Computed values

At the MACE-MPA-0 (machine-learned potential) level, NaLi2O3 (space group Amm2) shows a volume of 11.2 A^3/atom.
According to PBE, MgCuZn4O6 (space group P3m1, #156) (under biaxial strain of -3% in the (0001) plane) has a calculated electronic band gap of 0.00 eV.
At the r2SCAN level, Al3NAs2 (space group I-4m2, #119) shows a Hill-averaged shear modulus GH of 56.46 GPa, a Hill Young's modulus EH of 142.8 GPa, a stiffness matrix element C11 of 195.0 GPa, a stiffness matrix element C12 of 50.68 GPa and a stiffness matrix element C13 of 74.52 GPa.
According to PET-MAD-S 1.6+D3(BJ) (machine-learned potential), GeSi4C7 (space group P-6, #174) (remark: doubtful: it relaxed to a cell whose proportions differ from the given one's by over 8%) has a stiffness matrix element C44 of 4.96 GPa and an isotropic Poisson ratio (VRH) of 0.262.
At the PBE+U level, Ba2CaNi3O6 (space group Fmmm, #69) shows a volume of 15.1 A^3/atom.
According to SevenNet-l3i5 (machine-learned potential), Ba2ZrHfO6 (space group Fm-3m, #225) (keeping the Ba2ZrTiO6 lattice) has a lowest zone-centre optic mode frequency (negative when imaginary) of -53.50 cm⁻¹.
According to PBEsol, La2BiAlO6 (space group P4/mmm, #123) has a ΔEf of -2.43 eV atom⁻¹.
Experiment gives K2TeCl6 (phase not stated) a highest zone-centre phonon of 301 cm⁻¹ (Raman-active A1g Te-Cl stretch, IR and Raman). At the PBEsol level, cubic K2TeCl6 (remark: without LO-TO splitting) shows a highest-frequency Γ mode without LO–TO splitting of 295 cm⁻¹.